formula & system & method & remark & energy of the final state relative to the neutral dangling bond alone and H2O in the gas [eV] \\
\hline
Si dangling bond (three O back bonds) near the SiO$_{2}$/Si(001) interface (model 3) & 3.6 Å into the amorphous SiO2 from interface 2, total charge 0, reaction: Si• + H2O → Si-OH + H & LC-ωPBE & one path at one site in one model; the bonds that change differ from those named; the products have a lower arrangement; not checked against measurements & -0.61 \\